Calculated properties

When the vacancy-vacancy pair (VO–VZr) in HfZrO₄ (space group Pc) (polar orthorhombic phase, Hf and Zr in alternate (001) planes, charge -1, spin 1/2, on the O site with 1 Hf and 2 Zr at a mean 2.11 Å, about C1 symmetry, nucleus: Hf with 7 O at 2.09 to 2.23 Å, 2.09 Å from the atom with the most spin) is calculated with r²SCAN on HSE06 geometries (remark: this charge is never the stable one), the integrated spin magnetization in the atom's Voronoi volume is -0.007 electrons. When an F atom (bonded to Mo, and to Ni of the surface) of intact adsorbed MoF6 on clean NiSi(010) slab (Miller indices referred to the Pnma cell with b shortest) (adsorption density 0.89 nm⁻²) is calculated with RPBE ΔSCF on r²SCAN+rVV10 geometries (remark: not checked against measurements; the thin slab distorts; the surface is metastable, as it has a lower form; partly dissociated, with a bond stretched by over 18%; at best metastable, as a reacted form is lower), the F 1s binding energy plus the adsorbate-free surface's work function minus the 1s binding energy of F bonded to Mo in gaseous MoF₆ is -4.06 eV.